Formula & Symmetry & Case & Theory & Remark & Result \\
\hline
4H-SiC & P63mc & C on Si's site next to Mg on Si's site, 4H polytype, charge +1, spin 3/2, on the hexagonal site of Si and the quasi-cubic site of Si, about Cs symmetry, nucleus: C with 3 Si at 1.85 to 1.86 Å and 1 Mg at 2.13 Å, 3.15 Å from the atom with the most spin, mean of 2 alike & r²SCAN on HSE06 geometries & - & spin density integrated over the atom's Voronoi cell 0.403 electrons \\
hexagonal La$_{2}$O$_{3}$ & P-3m1, trigonal & Sr$_{\mathrm{La}}$–F$_{\mathrm{O}}$ complex, charge +1, spin 1/2, on the O site with 6 La at a mean 2.73 Å, about C1 symmetry, nucleus: La with 7 O at 2.29 to 2.82 Å, 2.82 Å from the atom with the most spin & HSE06 & a lower, rearranged state exists & spin density integrated over the atom's Voronoi cell 0.000 electrons; atomic p spin population ρ$_{p}$ (PAW sphere) 0.002 electrons; d-orbital spin population in the atom's PAW sphere -0.003 electrons; f-projected spin magnetization within the atom's PAW sphere 0.001 electrons \\